CsPuP2S7 [No. 14]; r2SCAN+rVV10 shifted to the HSE06 gap; refractive index at long wavelengths 2.09; electronic permittivity 4.36; refractive index at 589 nm 2.14; birefringence at long wavelengths 0.072; birefringence at 589 nm 0.085; Abbe number 26
Rb6SeBr2Cl2 [No. 12]; r2SCAN+rVV10 shifted to the HSE06 gap; refractive index at long wavelengths 1.62; electronic permittivity 2.62; refractive index at 589 nm 1.69; birefringence at long wavelengths 0.025; birefringence at 589 nm 0.060; onset of direct absorption at 1 per μm 2.53 eV
Pr2PtO4 [Cmce]; r2SCAN shifted to the HSE06 gap; refractive index at long wavelengths 2.37; electronic permittivity 5.63; refractive index at 589 nm 2.56; birefringence at long wavelengths 0.365; birefringence at 589 nm 0.564; onset of direct absorption at 1 per μm 2.79 eV
CaBiVO5 [No. 2]; r2SCAN shifted to the HSE06 gap; refractive index at long wavelengths 2.09; electronic permittivity 4.36; refractive index at 589 nm 2.16; birefringence at long wavelengths 0.067; birefringence at 589 nm 0.077; Abbe number 22
K4UNb3O12 [Im-3m]; r2SCAN+U shifted to the HSE06 gap; refractive index at long wavelengths 2.17; electronic permittivity 4.71; refractive index at 589 nm 2.25; onset of direct absorption at 1 per μm 3.89 eV; calculated onset above band gap 1.20 eV; onset of direct absorption at 10 per μm 4.45 eV
C20H24N2O6S2 [No. 2]; r2SCAN+rVV10 shifted to the HSE06 gap; refractive index at long wavelengths 1.73; electronic permittivity 2.98; refractive index at 589 nm 1.76; birefringence at long wavelengths 0.212; birefringence at 589 nm 0.239; Abbe number 30
pyrochlore Tm2Mn2O7; r2SCAN+U shifted to the HSE06 gap (remark: 4f levels left out); refractive index at long wavelengths 2.41; electronic permittivity 5.79; refractive index at 589 nm 2.58; onset of direct absorption at 1 per μm 2.79 eV; calculated onset above band gap 0.05 eV; onset of direct absorption at 10 per μm 3.31 eV
C8H18N2O9 [No. 13]; r2SCAN+rVV10 shifted to the HSE06 gap; refractive index at long wavelengths 1.57; electronic permittivity 2.46; refractive index at 589 nm 1.58; birefringence at long wavelengths 0.159; birefringence at 589 nm 0.167; Abbe number 66